DFT results

- MgZnMo2N4 in P-3m1, P substituting for N (next to 3 Mg and 3 Mo), 1 in 16: DFT-LDA (remark: doubtful: it includes the strain energy of another functional's geometry) ΔE_sub 3.87 eV
- intermetallic Ni4CuAl5 in P4/mmm: MACE-MPA-0 (machine-learned potential) E_f -0.57 eV atom⁻¹
- Sc2TeS in P63/mmc, neutral vacancy on the S sublattice, 32-atom cell: HSE06 hybrid DFT D(E) averaged from about 0.4 eV below to about 0.4 eV above EF 0.394 states/eV per atom
- dehydroxylated pyrophyllite (Al2Si4O11) in P-1: r2SCAN+D3(BJ) average electron effective mass 0.51 mₑ
- lithium calcium magnesium chloride Li2CaMgCl6 in R3: r2SCAN meta-GGA a 6.479 Å, c 17.86 Å
- Rh2Pd3 in R-3m, (0001) surface, 11.1 Å film: HSE03 vacuum work function 5.12 eV
- intermetallic Ba2SrPd4Sn3 in P-4m2, neutral vacancy on the Sn sublattice (5-fold site), 30-atom cell: GGA-PBEsol D(E) averaged from about 0.4 eV below to about 0.4 eV above EF 0.607 states/eV per atom
- CoSeBr in P-1: r2SCAN+rVV10 a 3.430 Å, length of lattice vector b 6.144 Å, c 6.276 Å
- Y3Sb2Te, (10-10) film, about 11 Å thick ({211} on the underlying cubic axes), with Lu for the outermost Y: HSE06 hybrid DFT D(E) averaged from about 0.2 eV below to about 0.2 eV above EF 0.500 states/eV per atom
- Sn3Ge4 in C2/m: PET-MAD-S 1.6 (machine-learned potential) volume per atom 28.2 Å³ per atom
- (100)-oriented intermetallic Ta2AuAl surface in I4/mmm, 9.7 Å film: r2SCAN meta-GGA γ_surf 2.35 J/m2
- (010)-oriented Ba2Zn2PAsO surface in Cm, 10.1 Å film: GAM E_vac − E_CBM 2.76 eV
- intermetallic SrCa3Au4 in P4/mmm, neutral Ca interstitial, 32-atom cell: rMS-RPBEl D(E) averaged from about 0.4 eV below to about 0.4 eV above EF 0.602 states/eV per atom
- manganese aluminum germanide MnAl2Ge, film, in (001) orientation,, about 8 Å thick (on the ordered crystal's own axes): DFT-LDA D(E) averaged from about 0.2 eV below to about 0.2 eV above EF 0.490 states/eV per atom, maximum local spin moment 0.000 μ_B
- RbGeFBr2 in P21/m, Bi atom occupying a Ge lattice site, 1 in 6: N12 calculated maximum bandgap in the neighbourhood of the Fermi energy 2.114 eV, calculated energy of the lowest unoccupied state relative to the highest occupied state 0.259 eV
- calcium palladium nitride Ca4Pd2N in I4/mmm, neutral vacancy on the N sublattice, 35-atom cell: r2SCAN meta-GGA average outward breathing displacement of the defect's nearest neighbours 0.166 Å, largest displacement of a host atom 0.385 Å